DFT results

intermetallic CsIr2Bi2 (I4/mmm, No. 139), wavelength: 560, thickness: 10 by DFT-r2SCAN -> absolute reflectance anisotropy between polarizations at 560 nm 11 points, average 400–700 nm optical absorption per particle volume for a small spherical nanoparticle in water 14.2 μm² per μm³, average 700–1350 nm optical absorption per particle volume for a small spherical nanoparticle in water 4.3 μm² per μm³, mean interband contribution to Im ε between 800 and 2500 nm 5.7